r2SCAN on r2SCAN+rVV10 geometries gives intact adsorbed SiH(NMe2)3 on pristine β-Si3N4(0001) (coverage 0.67 × 10¹⁴ cm⁻²) (remark: the surface is metastable, as it has a lower form; at best metastable, as a reacted form is lower) a vacuum level with the adsorbate relative to that of the adsorbate-free surface of -1.55 eV.

r2SCAN on r2SCAN+rVV10 geometries gives intact adsorbed HfCl4 on fluorinated hexagonal (wurtzite) ZnO(10-10) with a surface F density of 11.9 nm⁻² (coverage 0.75 × 10¹⁴ cm⁻²) (remark: the surface is metastable, as it has a lower form; at best metastable, as a reacted form is lower; a bond of the surface opens) a vacuum level with the adsorbate relative to that of the adsorbate-free surface of -0.11 eV.

r2SCAN on r2SCAN+rVV10 geometries predicts that reacted Sn(NMe2)4 (split into C6H18N3Sn (on In) and C2H6N (on P)) on clean InP(110) (coverage 0.68 × 10¹⁴ cm⁻²) (remark: other products may be lower) has a vacuum level with the adsorbate relative to that of the adsorbate-free surface of -0.50 eV.

r2SCAN on r2SCAN+rVV10 geometries gives intact adsorbed H2S on aminated monoclinic HfO2(001), with 3.8 bridging NH2 and 3.8 bridging OH per nm² (coverage 0.95 per nm²) (remark: the surface is metastable, as it has a lower form) a vacuum level with the adsorbate relative to that of the adsorbate-free surface of -0.05 eV.

r2SCAN on r2SCAN+rVV10 geometries predicts that the adsorbed product of the step WF6 → WF5* + F* on clean GaN(10-10) (coverage 1.01 × 10¹⁴ cm⁻²) (remark: the product may have lower forms) has a vacuum level with the adsorbate relative to that of the adsorbate-free surface of 1.09 eV.

r2SCAN on r2SCAN+rVV10 geometries predicts that the adsorbed product of the step H2 → H* + H* (H2 dissociates at a bond to H) on clean InAs(110) (coverage 0.64 × 10¹⁴ cm⁻²) (remark: the product may have lower forms) has a vacuum level with the adsorbate relative to that of the adsorbate-free surface of 0.01 eV.

r2SCAN on r2SCAN+rVV10 geometries gives the adsorbed product of the step Ge-H* + AlMe2(OiPr) → Ge-Me* + AlHMe(OiPr) on (2×1)-reconstructed Ge(100) surface with each dimer atom capped by one H (coverage 0.78 × 10¹⁴ cm⁻²) (remark: the product may have lower forms) a vacuum level with the adsorbate relative to that of the adsorbate-free surface of -0.14 eV.

r2SCAN on r2SCAN+rVV10 geometries predicts that intact adsorbed Hf(NEtMe)4 on (101) face of alpha-cristobalite (SiO2) bearing 4.9 fluorine atoms per square nanometer (coverage 0.61 × 10¹⁴ cm⁻²) has a vacuum level with the adsorbate relative to that of the adsorbate-free surface of -1.00 eV.

r2SCAN on r2SCAN+rVV10 geometries gives the adsorbed product of the step O-Hf(NEtMe)3* + H2O → O-Hf(NEtMe)2(OH)* + HNEtMe (earlier: Hf(NEtMe)4 binds at O-H and loses NEtMe as HNEtMe) on amorphous InGaZnO4 with 6.9 OH groups/nm² (coverage 0.86 × 10¹⁴ cm⁻²) (remark: one small patch, and a learned potential made the glass; the surface is metastable, as it has a lower form; the product may have lower forms) a vacuum level with the adsorbate relative to that of the adsorbate-free surface of 0.14 eV.

r2SCAN on r2SCAN+rVV10 geometries predicts that reacted trisilylamine (split into H8NSi3 (on Cu and O) and H (on Cu)) on clean Cu2O(111) (coverage 0.81 × 10¹⁴ cm⁻²) (remark: another termination may be more stable; the surface is metastable, as it has a lower form; other products may be lower) has a vacuum level with the adsorbate relative to that of the adsorbate-free surface of -0.58 eV.

r2SCAN on r2SCAN+rVV10 geometries predicts that reacted SiHMe3 (split into C3H9Si (on O) and H (on Ga)) on pristine β-Ga2O3(010) (coverage 0.73 × 10¹⁴ cm⁻²) (remark: the surface is metastable, as it has a lower form; other products may be lower) has a vacuum level with the adsorbate relative to that of the adsorbate-free surface of -0.54 eV.